First-principles data

Compound	Symmetry	Method	Remark	Result	measured
rhombohedral V3CrGe4 (vanadium chromium germanide)	R3, #146	r2SCAN meta-GGA	the magnetic order is undecided	magnetic moment 0.00 Bohr magnetons per atom	-
orthorhombic LiAgFeNbO5	Cmc21, #36	r2SCAN meta-GGA	-	magnetic moment 0.00 Bohr magnetons per atom	-
InGa5N4	P3m1	r2SCAN meta-GGA	-	crystal density 6.40 g cm⁻³; energy relative to competing phases 27 meV atom⁻¹; cohesive energy per atom 4.07 eV/atom; D(E_F) 0.08 per eV per atom	-
orthorhombic MoN (molybdenum nitride)	Cmc21, #36	r2SCAN meta-GGA	-	crystal density 9.07 g cm⁻³; cohesive energy per atom 5.73 eV/atom; D(E_F) 0.347 per eV per atom	MoN (hexagonal): density 9.2 g/cm³ (298 K)
monoclinic ZrTa2O7 (zirconium tantalum oxide)	C2/c, #15	r2SCAN+rVV10	-	E_f -3.31 eV/atom	-
orthorhombic Ca3ZrO5 (calcium zirconium oxide)	Cmc21, #36	r2SCAN meta-GGA	-	cell volume per atom 13.5 Å³/atom	-
orthorhombic YCoSi2 (yttrium cobalt silicide)	Cmcm, #63	r2SCAN meta-GGA	-	shear modulus of elasticity 66 GPa; elastic modulus 169 GPa	-
monoclinic PdAs2S4	C2/m, #12	r2SCAN+rVV10	-	crystal density 3.80 g cm⁻³; energy relative to competing phases 72 meV atom⁻¹; cohesive energy per atom 3.46 eV/atom	-
tetragonal CaNb16O40 (calcium niobium oxide)	I4/mmm, #139	r2SCAN meta-GGA	-	E_f -2.90 eV/atom	-
rhombohedral Cu2O3 (copper oxide)	R-3c, #167	r2SCAN+rVV10	-	E_f -0.61 eV/atom	-
hexagonal Sb2Te	-	r2SCAN+rVV10	-	cell volume per atom 31.8 Å³/atom	-
tetragonal Mg4Si (magnesium silicide)	P4/nmm, #129	r2SCAN meta-GGA	-	E_f -0.11 eV/atom	-
monoclinic Ba3GaTiN4 (barium gallium titanium nitride)	C2/c, #15	r2SCAN meta-GGA	-	magnetic moment 0.00 Bohr magnetons per atom	-
triclinic Fe3MoO6 (iron molybdenum oxide)	P-1, #2	r2SCAN+U	-	cell volume per atom 10.7 Å³/atom	-
scheelite-type ZrSiO4	-	r2SCAN meta-GGA	-	crystal density 5.15 g cm⁻³; energy relative to competing phases 69 meV atom⁻¹; cohesive energy per atom 6.97 eV/atom	density 5.19 g/cm³ (scheelite type)
triclinic LaAl4Si3 (lanthanum aluminum silicide)	P-1, #2	r2SCAN meta-GGA	-	E_f -0.20 eV/atom	-